DFT results

1. GaAl₂NP₂ [P3m1, #156], +1% (0001) biaxial strain, out-of-plane dimension fixed: GGA-PBEsol energy relative to the unstrained cell 2.379 meV/atom, mean in-plane stress, positive in tension 2.277 GPa
2. SrLaAuSTe₂ [Cmcm, #63], under biaxial strain of -0.8% in the (001) plane: r²SCAN+rVV10 energy relative to the unstrained cell 1.126 meV/atom, mean in-plane stress, positive in tension -0.795 GPa
3. ScAl₂N₃ [I4̄m2, #119], [100] axis strained uniaxially by -1.5%: GGA-PBEsol energy relative to the unstrained cell 2.071 meV/atom, uniaxial stress, positive in tension -3.715 GPa
4. BeZn3Te4 [R3m], +4.5% shear strain between [1-100] and [0001]: r²SCAN energy relative to the unstrained cell 4.350 meV/atom, shear stress 1.155 GPa
5. InAl₃N₄ [P3m1, #156], +2.4% (0001) biaxial strain, out-of-plane dimension fixed: GGA-PBEsol energy relative to the unstrained cell 16.92 meV/atom, mean in-plane stress, positive in tension 9.296 GPa
6. Ca₃W₂N₆ [I4/mmm, #139], under biaxial strain of -1.2% in the (001) plane: PET-MAD-S 1.6 (machine-learned potential) energy relative to the unstrained cell 4.368 meV/atom, mean in-plane stress, positive in tension -4.325 GPa
7. MgZnO₂ [P6̄m2, #187], [11̄00] axis strained uniaxially by +0.8%: GGA-PBEsol energy relative to the unstrained cell 0.190 meV/atom, uniaxial stress, positive in tension 0.758 GPa
8. LiScNiSi [F-43m], +1.2% biaxial strain in the (001) plane: BLYP energy relative to the unstrained cell 2.221 meV/atom, mean in-plane stress, positive in tension 2.115 GPa
9. rocksaline MgMoN₂, [0001] axis strained uniaxially by +2%: r²SCAN energy relative to the unstrained cell 6.161 meV/atom, uniaxial stress, positive in tension 10.38 GPa
10. Sc₃BiSeTe₅ [Cm, #8], under biaxial strain of -1% in the (100) plane: rVV10 energy relative to the unstrained cell 1.563 meV/atom, mean in-plane stress, positive in tension -0.816 GPa
11. CsPSSe₂ [Immm, #71], [100] axis strained uniaxially by -1.6%: r²SCAN+SOC energy relative to the unstrained cell 0.770 meV/atom, uniaxial stress, positive in tension -0.472 GPa
12. Rh₂Ni₂Mg₃In [Fmmm, #69], +3% (100) biaxial strain, out-of-plane dimension fixed: PET-MAD-S 1.6 (machine-learned potential) energy relative to the unstrained cell 19.44 meV/atom, mean in-plane stress, positive in tension 6.616 GPa
13. YZr2N3 [I4/mmm], -1% biaxial strain in the (001) plane: SevenNet-0 (machine-learned potential) energy relative to the unstrained cell 4.017 meV/atom, mean in-plane stress, positive in tension -5.025 GPa
14. MnAl (manganese aluminum) [Pm3̄m, #221], under biaxial strain of -0.8% in the (110) plane: r²SCAN (remark: doubtful) energy relative to the unstrained cell 1.771 meV/atom
15. In₃GaP₃As [Pm, #6], under biaxial strain of -1.5% in the (001) plane: DFT-LDA energy relative to the unstrained cell 4.928 meV/atom, mean in-plane stress, positive in tension -2.133 GPa
16. 1T-tin diselenide [P3̄m1, #164], strained +2.25% in shear between [112̄0] and [0001]: rVV10 (remark: doubtful: it relaxed to a cell whose proportions differ from the given one's by over 8%) energy relative to the unstrained cell 0.375 meV/atom, shear stress 0.199 GPa